DFT results

We ran SevenNet-l3i5 (machine-learned potential) on Sr2CrO2Cl2 (#139) (remark: not the ground state) and found that its shear modulus (Hill average) is 31.26 GPa, its Young's modulus (Hill average) is 80.34 GPa, its elastic constant C11 is 158.6 GPa, its elastic constant C12 is 75.37 GPa, its elastic constant C13 is 32.25 GPa and its elastic constant C33 is 57.69 GPa.

We ran MACE-MPA-0+D3(BJ) (machine-learned potential) on KBiSe2 (R3m) and found that its shear modulus (Hill average) is 17.63 GPa, its Young's modulus (Hill average) is 45.79 GPa, its elastic constant C11 is 60.99 GPa, its elastic constant C12 is 29.62 GPa, its elastic constant C13 is 24.00 GPa and its elastic constant C33 is 64.01 GPa.

We ran DFT-LDA on Cs3OI (#221) and found that its shear modulus (Hill average) is 11.42 GPa, its Young's modulus (Hill average) is 28.91 GPa, its elastic constant C11 is 42.19 GPa, its elastic constant C12 is 9.82 GPa and its elastic constant C44 is 9.01 GPa.

When KPN2 (#227) is calculated with GAM, the shear modulus (Hill average) is 110.2 GPa, the Young's modulus (Hill average) is 274.5 GPa, the elastic constant C11 is 263.2 GPa, the elastic constant C12 is 137.6 GPa and the elastic constant C44 is 160.7 GPa.

When Pd8CuAu (Cmmm) is calculated with EAM (force field), the shear modulus (Hill average) is 46.73 GPa, the Young's modulus (Hill average) is 129.1 GPa, the highest zone-centre vibration of the computed cell is 209.3 cm⁻¹, the energy of mixing from Pd4Cu and Pd4Au in the I4/mmm structure is -13.59 meV/atom, the Poisson's ratio (Hill average) is 0.382 and the longitudinal speed of sound in a polycrystal is 4.409 km/s.

We ran DFT (PBEsol) on Li3NbV2Co3Al3 (Imm2) and found that its shear modulus (Hill average) is 97.02 GPa, its Young's modulus (Hill average) is 239.9 GPa, its highest zone-centre vibration of the computed cell is 550.4 cm⁻¹, its energy of mixing from LiNbCoAl and LiVCoAl in the F-43m structure is 9.394 meV/atom, its Poisson's ratio (Hill average) is 0.236 and its longitudinal speed of sound in a polycrystal is 7.185 km/s.

We ran MACE-MPA-0 (machine-learned potential) on TaSiC2 (#31) and found that its shear modulus (Hill average) is 59.93 GPa, its Young's modulus (Hill average) is 158.1 GPa, its Poisson's ratio (Hill average) is 0.319, its longitudinal speed of sound in a polycrystal is 5.330 km/s, its transverse speed of sound in a polycrystal is 2.748 km/s and its elastic Debye temperature is 398.0 K.

We ran PET-OMat-S (machine-learned potential) on ordered Co4Si0.5Ge0.5 (#83) and found that its shear modulus (Hill average) is 79.48 GPa, its Young's modulus (Hill average) is 206.8 GPa, its highest zone-centre vibration of the computed cell is 301.0 cm⁻¹, its energy of mixing from Co4Si and Co4Ge in the I4/m structure is 0.618 meV/atom, its Poisson's ratio (Hill average) is 0.301 and its longitudinal speed of sound in a polycrystal is 5.667 km/s.

We ran PET-OMat-S (machine-learned potential) on Zn2Ga2Sn2BiSb5 (#5) and found that its shear modulus (Hill average) is 20.36 GPa, its Young's modulus (Hill average) is 52.18 GPa, its highest zone-centre vibration of the computed cell is 195.1 cm⁻¹, its energy of mixing from ZnGaSnSb3 and ZnGaSnBi3 in the Imm2 structure is -1.858 meV/atom, its Poisson's ratio (Hill average) is 0.282 and its longitudinal speed of sound in a polycrystal is 3.446 km/s.

We ran r2SCAN meta-GGA on ordered InP0.4As0.4Sb0.2 (#119) and found that its shear modulus (Hill average) is 29.09 GPa, its Young's modulus (Hill average) is 74.79 GPa, its elastic constant C11 is 104.2 GPa, its elastic constant C12 is 25.28 GPa and its elastic constant C13 is 45.31 GPa.

When BiGaSO6 (#149) is calculated with PET-OMat-S (machine-learned potential), the shear modulus (Hill average) is 69.79 GPa, the Young's modulus (Hill average) is 181.9 GPa, the elastic constant C11 is 289.3 GPa, the elastic constant C12 is 133.2 GPa, the elastic constant C13 is 90.94 GPa and the elastic constant C33 is 209.4 GPa.

We ran PET-MAD-S 1.6 (machine-learned potential) on BaSrAuGa (R3m) and found that its shear modulus (Hill average) is 5.00 GPa, its Young's modulus (Hill average) is 13.45 GPa, its elastic constant C11 is 45.42 GPa, its elastic constant C12 is 12.99 GPa, its elastic constant C13 is 4.92 GPa and its elastic constant C33 is 14.63 GPa.

We ran MACE-MPA-0+D3(BJ) (machine-learned potential) on PbAl2HfSe6 (R-3) and found that its shear modulus (Hill average) is 22.06 GPa, its Young's modulus (Hill average) is 56.32 GPa, its elastic constant C11 is 92.54 GPa, its elastic constant C12 is 32.85 GPa, its elastic constant C13 is 20.75 GPa and its elastic constant C33 is 57.77 GPa.

We ran PET-OMat-S (machine-learned potential) on In2AlGaP2Sb2 (Pm) and found that its shear modulus (Hill average) is 27.58 GPa, its Young's modulus (Hill average) is 70.18 GPa, its highest zone-centre vibration of the computed cell is 344.1 cm⁻¹, its energy of mixing from InGaPSb and InAlPSb in the Pm structure is 0.572 meV/atom, its Poisson's ratio (Hill average) is 0.272 and its Vickers hardness (empirical estimate) is 4.165 GPa.

When CoTaO3 (#148) is calculated with PET-OMat-S (machine-learned potential), the shear modulus (Hill average) is 43.61 GPa, the Young's modulus (Hill average) is 117.3 GPa, the elastic constant C11 is 223.6 GPa, the elastic constant C12 is 140.1 GPa, the elastic constant C13 is 87.76 GPa and the elastic constant C33 is 132.1 GPa.

When ordered ReSTe0.25Se0.75 (#160) is calculated with MACE-MPA-0 (machine-learned potential), the shear modulus (Hill average) is 47.96 GPa, the Young's modulus (Hill average) is 123.8 GPa, the highest zone-centre vibration of the computed cell is 447.8 cm⁻¹, the energy of mixing from ReSTe and ReSSe in the F-43m structure is 1.69 meV/atom, the Poisson's ratio (Hill average) is 0.290 and the longitudinal speed of sound in a polycrystal is 4.353 km/s.

When Ta3Mo3Pt2 (#155) is calculated with PET-MAD-S 1.6 (machine-learned potential), the shear modulus (Hill average) is 74.47 GPa, the Young's modulus (Hill average) is 198.4 GPa, the highest zone-centre vibration of the computed cell is 237.6 cm⁻¹, the energy of mixing from Mo3Pt and Ta3Pt in the Pm-3n structure is -78.03 meV/atom, the Poisson's ratio (Hill average) is 0.332 and the longitudinal speed of sound in a polycrystal is 4.361 km/s.

We ran PET-MAD-S 1.6+D3(BJ) (machine-learned potential) on AlRhF6 (#148) and found that its shear modulus (Hill average) is 50.24 GPa, its Young's modulus (Hill average) is 116.5 GPa, its highest zone-centre vibration of the computed cell is 647.7 cm⁻¹, its energy of mixing from RhF3 and AlF3 in the R-3c structure is 41.47 meV/atom, its Poisson's ratio (Hill average) is 0.160 and its longitudinal speed of sound in a polycrystal is 5.167 km/s.

We ran MACE-MPA-0 (machine-learned potential) on Pd2NiSn (#123) and found that its shear modulus (Hill average) is 60.22 GPa, its Young's modulus (Hill average) is 158.5 GPa, its elastic constant C11 is 202.0 GPa, its elastic constant C12 is 117.7 GPa, its elastic constant C13 is 113.1 GPa and its elastic constant C33 is 203.1 GPa.

We ran MACE-MPA-0 (machine-learned potential) on Hf2AlSi2 (#71) and found that its shear modulus (Hill average) is 86.86 GPa, its Young's modulus (Hill average) is 217.0 GPa, its Poisson's ratio (Hill average) is 0.249, its longitudinal speed of sound in a polycrystal is 5.421 km/s, its transverse speed of sound in a polycrystal is 3.134 km/s and its elastic Debye temperature is 406.6 K.

We ran PET-OMat-S (machine-learned potential) on ScZrIn (#194) and found that its shear modulus (Hill average) is 36.30 GPa, its Young's modulus (Hill average) is 93.68 GPa, its elastic constant C11 is 135.2 GPa, its elastic constant C12 is 57.85 GPa, its elastic constant C13 is 52.90 GPa and its elastic constant C33 is 88.68 GPa.

When YSc3Cu4 (#123) is calculated with SevenNet-0 (machine-learned potential), the shear modulus (Hill average) is 21.38 GPa, the Young's modulus (Hill average) is 59.20 GPa, the elastic constant C11 is 116.4 GPa, the elastic constant C12 is 69.29 GPa, the elastic constant C13 is 72.91 GPa and the elastic constant C33 is 107.6 GPa.

When Sr2Mg2PdPtSi4 (C222) is calculated with PET-OMat-S (machine-learned potential), the shear modulus (Hill average) is 46.85 GPa, the Young's modulus (Hill average) is 116.7 GPa, the highest zone-centre vibration of the computed cell is 377.9 cm⁻¹, the energy of mixing from SrMgPdSi2 and SrMgPtSi2 in the I-4m2 structure is 0.311 meV/atom, the Poisson's ratio (Hill average) is 0.246 and the longitudinal speed of sound in a polycrystal is 5.102 km/s.

We ran PET-OMat-S (machine-learned potential) on ordered Mg0.4Hg0.2Zn0.4S (#160) and found that its shear modulus (Hill average) is 21.71 GPa, its Young's modulus (Hill average) is 57.89 GPa, its elastic constant C11 is 87.29 GPa, its elastic constant C12 is 44.31 GPa, its elastic constant C13 is 38.36 GPa and its elastic constant C33 is 104.2 GPa.